DFT results

- S_O near the a-Al2O3/monolayer MoS2 interface, within a-Al2O3, 6.6 Å beyond interface 1, first shell of 3 Al: TASK (remark: one site in one model; includes a wider rearrangement of the stack; the same calculation in HSE06 missed its lab check) Fermi level at the +2/0 charge-state crossover, relative to the monolayer MoS2 VBM 0.35 eV
- S vacancy decorated with 2 H atoms in the interfacial region of amorphous HfO2 on monolayer MoS2, defect depth 1.5 Å from interface 1, host monolayer MoS2: HISS (remark: one site in one model; the passivant doesn't stay bonded at the defect; its depth differs with its charge; a broken-symmetry spin state; the same calculation in HSE06 missed its lab check) Fermi level at the +2/+1 charge-state crossover, relative to the monolayer MoS2 VBM 1.00 eV
- O vacancy near the interface between amorphous SiO2 and monolayer MoS2, SiO2 on top, within a-SiO2, 4.1 Å beyond interface 1, first shell of 2 Si: r2SCAN+rVV10 (remark: one site in one model; one charge is only metastable; the same calculation in HSE06 missed its lab check) Fermi level at the +1/0 charge-state crossover, relative to the monolayer MoS2 VBM -2.00 eV